Task: estimate the DFT (r2SCAN) result for O7Rb2Ti3 (space group P2_1/m).
Answer: mean Bader basin volume (Rb) 24.1 Å³, mean Bader basin volume (Ti) 7.1 Å³ and mean Bader basin volume (O) 14.1 Å³

Task: estimate the r2SCAN+rVV10 result for AuCaLaTe3 (space group Cmcm).
Answer: mean Bader basin volume (Ca) 15.6 Å³, mean Bader basin volume (La) 22.6 Å³, mean Bader basin volume (Au) 26.5 Å³ and mean Bader basin volume (Te) 40.0 Å³

Q: What does r2SCAN+rVV10 give for NP2PtSr6 (space group P2_1/c)?
A: The mean Bader basin volume (Sr) is 21.5 Å³, the mean Bader basin volume (Pt) is 44.3 Å³, the mean Bader basin volume (P) is 44.8 Å³ and the mean Bader basin volume (N) is 22.9 Å³.

Q: What does r2SCAN+rVV10 give for Cr2K3P3S12 (space group P2_1/c)?
A: The mean Bader basin volume (K) is 22.3 Å³, the mean Bader basin volume (Cr) is 9.8 Å³, the mean Bader basin volume (P) is 10.1 Å³ and the mean Bader basin volume (S) is 31.3 Å³.

Task: estimate the r2SCAN+rVV10 result for C12H14Cu3N16O6 (space group P-1).
Answer: mean Bader basin volume (Cu) 10.8 Å³, mean Bader basin volume (C) 8.1 Å³, mean Bader basin volume (O) 17.2 Å³, mean Bader basin volume (N) 13.9 Å³ and mean Bader basin volume (H) 5.0 Å³

Q: What does DFT (r2SCAN) give for B4HoW (space group Pbam)?
A: The mean Bader basin volume (Ho) is 13.4 Å³, the mean Bader basin volume (W) is 13.6 Å³ and the mean Bader basin volume (B) is 9.0 Å³.

Q: What does DFT (r2SCAN) give for BaSr5Ag6 (space group Cmmm)?
A: The mean Bader basin volume (Ba) is 29.3 Å³, the mean Bader basin volume (Sr) is 21.6 Å³ and the mean Bader basin volume (Ag) is 37.7 Å³.

Q: What does DFT (r2SCAN) give for PbS8Si2Y2 (space group Cc)?
A: The mean Bader basin volume (Pb) is 25.1 Å³, the mean Bader basin volume (Y) is 15.1 Å³, the mean Bader basin volume (Si) is 5.3 Å³ and the mean Bader basin volume (S) is 29.0 Å³.

Q: What does DFT (r2SCAN) give for AuPt5V4 (space group P4/mmm)?
A: The mean Bader basin volume (V) is 9.7 Å³, the mean Bader basin volume (Pt) is 18.2 Å³ and the mean Bader basin volume (Au) is 16.9 Å³.

Q: What does DFT (r2SCAN) give for Cu6MnCm4S10 (space group P-1)?
A: The mean Bader basin volume (Cu) is 12.3 Å³, the mean Bader basin volume (Mn) is 11.5 Å³, the mean Bader basin volume (Cm) is 19.0 Å³ and the mean Bader basin volume (S) is 22.5 Å³.

Task: estimate the r2SCAN+rVV10 result for 6H-cadmium(II) iodide (space group P-3m1).
Answer: mean Bader basin volume (Cd) 18.6 Å³ and mean Bader basin volume (I) 44.4 Å³

Task: estimate the r2SCAN+rVV10 result for C12H8CuN4O2 (space group P2_1).
Answer: mean Bader basin volume (Cu) 9.8 Å³, mean Bader basin volume (C) 10.3 Å³, mean Bader basin volume (O) 14.8 Å³, mean Bader basin volume (N) 14.2 Å³ and mean Bader basin volume (H) 6.3 Å³

Task: estimate the DFT (r2SCAN) result for BaC2N4Zn (space group Pbca).
Answer: mean Bader basin volume (Ba) 25.4 Å³, mean Bader basin volume (Zn) 11.5 Å³, mean Bader basin volume (C) 7.0 Å³ and mean Bader basin volume (N) 17.8 Å³

Q: What does DFT (r2SCAN) give for AlInY2Zn2 (space group Cm)?
A: The mean Bader basin volume (Y) is 17.0 Å³, the mean Bader basin volume (Zn) is 23.5 Å³, the mean Bader basin volume (In) is 28.4 Å³ and the mean Bader basin volume (Al) is 20.2 Å³.

Q: What does DFT (r2SCAN) give for SrIrZnSn2 (space group P4/nmm)?
A: The mean Bader basin volume (Sr) is 19.5 Å³, the mean Bader basin volume (Ir) is 27.9 Å³, the mean Bader basin volume (Zn) is 19.9 Å³ and the mean Bader basin volume (Sn) is 24.7 Å³.

Q: What does DFT (r2SCAN) give for GeSi2Y5 (space group I4/mcm)?
A: The mean Bader basin volume (Y) is 18.8 Å³, the mean Bader basin volume (Ge) is 38.7 Å³ and the mean Bader basin volume (Si) is 30.7 Å³.